formula	space group	functional	mean distance from the Nb site to its first shell of neighbours [Å]
CoNb2Si2	C2/m	DFT-r2SCAN	2.713